When solid Pt(cod)(C4F9)2 (C4F9 has SMILES F[C-](F)C(F)(F)C(F)(F)C(F)(F)F) (molecular crystal, space group P-1, 4 formula units per primitive cell) is calculated with rev-vdW-DF2, the ρ_calc is 2.440 g/cc.
When polar orthorhombic (Pca21) ZrO2 with Ge on 3.12% of the cation sites and Sn on 3.12% of the cation sites (stress-free, one quasi-random Zr30GeSnO64 cell) is calculated with r2SCAN+rVV10, the mass density ρ is 6.053 g/cc and the ω_eff of the polar phonons is 299 1/cm.
We ran GGA-PBEsol on titanium atoms randomly occupying scandium lattice sites in scandium trialuminide (Al3Sc) [Pm-3m] (12% of Sc sites, equivalent to 2.9 per 100 total lattice sites) and found that its ρ_calc is 3.14 g/cc and its volume change relative to the perfect crystal with the same number of lattice sites (uncertainty at least 0.5 percentage points) is -1.4 %.
When solid Zn(C11H11N2)2 (C11H11N2 has SMILES Cc1cc(C)c(-c2ccccn2)[n-]1) (crystalline molecular solid, P-1 symmetry, primitive-cell Z = 4) is calculated with rev-vdW-DF2, the ρ_calc is 1.405 g/cc.
When germanium atoms randomly occupying aluminum lattice sites in ruthenium monoaluminide (RuAl) [Pm-3m] (24% of Al sites, equivalent to 11.8 per 100 total lattice sites) is calculated with GGA-PBEsol, the ρ_calc is 8.71 g/cc and the volume change relative to the perfect crystal with the same number of lattice sites (uncertainty at least 0.5 percentage points) is 0.3 %.
We ran r2SCAN+rVV10 on Mg/Mo co-substituted ZrO2 (monoclinic, P21/c) with cation fractions of 6.25% and 6.25%, respectively (0 GPa, Zr28Mg2Mo2O64 quasirandom supercell, single configuration) and found that its mass density ρ is 5.727 g/cc and its ω_eff of the polar phonons is 336 1/cm.
When solid Bi(C3H5O)3 (C3H5O has SMILES C=CC[O-]) (molecules joined by long bonds, space group P-1, 8 formula units per primitive cell, an ordered model of a disordered crystal) is calculated with rev-vdW-DF2, the ρ_calc is 2.238 g/cc.
We ran rev-vdW-DF2 on solid Fe(C11H19Si)2 (C11H19Si has SMILES CC(C)(C)[Si](C)(C)[c-]1cccc1) (molecular crystal, space group Pbcn, 4 formula units per primitive cell) and found that its ρ_calc is 1.233 g/cc, its shortest unit-cell edge is 7.038 Å, its second largest of the lattice parameters a, b and c is 12.060 Å and its longest lattice parameter is 26.307 Å.
We ran GGA-PBEsol on randomly placed Co atoms on Ni sites in NiSi2 [Fm-3m] (2.9 per 100 lattice sites, or 9% of the Ni sites) and found that its ρ_calc is 4.90 g/cc and its volume change relative to the perfect crystal with the same number of lattice sites (uncertainty at least 0.5 percentage points) is -0.6 %.
When solid Fe(C5H4Br)2 (C5H4Br has SMILES Brc1ccc[cH-]1) (P21 molecular crystal, primitive cell of 2 formula units) is calculated with rev-vdW-DF2, the ρ_calc is 2.358 g/cc, the lattice constant along the unique axis is 10.003 Å and the Γ-point frequency of the lowest optical branch is 27 1/cm.
When Sr/Nb co-substituted HfO2 (monoclinic, P21/c) with cation fractions of 6.25% and 12.5%, respectively (0 GPa, Hf26Nb4Sr2O64 quasirandom supercell, single configuration) is calculated with r2SCAN+rVV10, the mass density ρ is 9.332 g/cc and the ω_eff of the polar phonons is 331 1/cm.
When solid Dy(C17H29)2(BH4) (C17H29 has SMILES CC(C)(C)c1cc(C(C)(C)C)[c-](C(C)(C)C)c1) (crystalline molecular solid, C2/c symmetry, primitive-cell Z = 2) is calculated with rev-vdW-DF2, the ρ_calc is 1.324 g/cc and the lattice constant along the unique axis is 16.046 Å.